Ca4Ir in Pm-3m, Co substituting for Ir, 1 in 8 | r2SCAN | substitution energy E_sub: 2.11 eV
TaB2 in P-3m1, Al substituting for Ta, 1 in 18 | optB88-vdW (remark: doubtful: it includes the strain energy of another functional's geometry) | substitution energy E_sub: 1.99 eV